Calculated properties

| Formula | Case | Theory | Remark | Result |
|---|---|---|---|---|
| the reaction CH3CHNH* → CH3CNH* + H* on Pt(111) | - | optB88-vdW//rev-vdW-DF2 | not checked against measurements | reaction energy (each species adsorbed separately) -0.36 eV |
| gaseous Mo(cod)(CO)3 | name: tricarbonyl(1,5-cyclooctadiene)molybdenum | G0W0@ωB97X-D3(BJ)//ωB97X-D3(BJ) | not checked against measurements | binding energy of occupied level 13 (counted from the highest, with levels of like energy grouped) 14.7 eV; binding energy of occupied level 14 (counted from the highest, with levels of like energy grouped) 14.8 eV; binding energy of occupied level 15 (counted from the highest, with levels of like energy grouped) 15.2 eV; binding energy of occupied level 16 (counted from the highest, with levels of like energy grouped) 15.9 eV; binding energy of occupied level 17 (counted from the highest, with levels of like energy grouped) 16.9 eV; binding energy of occupied level 18 (counted from the highest, with levels of like energy grouped) 17.5 eV |
| individual tungsten adatom on a two-monolayer pseudomorphic zinc film on Cu(100) | - | r2SCAN+rVV10 | a lower site may have been missed; the adatom is metastable, as it's lower once it enters or rearranges the surface; the adatom is partly embedded, or the surface buckles under it; functionals disagree on its spin; the added element's arrangement is assumed | distance to the nearest Zn atom (at its lowest site) 2.47 Å; height above the clean surface's outermost atom (at its lowest site) 1.37 Å; Bader charge (at its lowest site) 0.10 e; magnitude of its Hirshfeld spin moment (at its lowest site) 2.36 μB |
| a single Pt adatom at a B step (with a triangular microfacet) of Ru(0001) | - | transition-state theory on r2SCAN+rVV10 with PBEsol's prefactor | this method missed its lab check on barriers; the program warned about an electronic state; the slab's magnetism may be an artefact; the prefactor is assumed, and may be tenfold off | rate per path of descending the step by exchange (25 °C) 0.52 s⁻¹; rate per path of descending the step by exchange (100 °C) 180 s⁻¹; rate per path of descending the step by exchange (250 °C) 130000 s⁻¹; rate per path of descending the step by exchange (400 °C) 5.3e+06 s⁻¹ |